Computed values

- Si(110), with one H on each top Si atom, etch step (*Si)(*SiH)2SiH + CF3(g) → (*Si)(*SiH)2Si• + CHF3(g) (CF3• taking H), 1.25 nm² cell: rev-vdW-DF2//r²SCAN+rVV10 (remark: r2SCAN+rVV10 missed its lab check on barriers; semilocal DFT tends to lower or remove radicals' barriers) intrinsic activation barrier (referenced to the adsorbed reactants) -0.02 eV, transition-state energy relative to the separated reactants -0.19 eV, reverse barrier height measured from the adsorbed product state 1.19 eV, overall activation energy (maximum energy rise from any state to any later state, desorption included) 0.16 eV
- α-cristobalite SiO2(101) terminated by 4.9 non-geminal single silanol groups per nm², reaction O-SiH2(NEt2)* + O → O-SiH(NEt2)* + OH (hydrogen abstraction by a radical; following O-H* + SiH2(NEt2)2 → O-SiH2(NEt2)* + HNEt2; the grafted Si is bonded to one O of the surface), 1.63 nm² simulation cell: RPBE//r²SCAN+rVV10 (remark: not checked against measurements; a lower path may exist; a spin crossing wasn't calculated; the path was followed in a higher electronic state; the saddle may be that of another motion) transition-state energy relative to the adsorbed state -0.03 eV, transition-state energy relative to the separated reactants 0.07 eV, activation energy of the reverse reaction starting from the adsorbed products 6.15 eV, overall activation energy, largest rise from any state to a later one, with desorption included 5.41 eV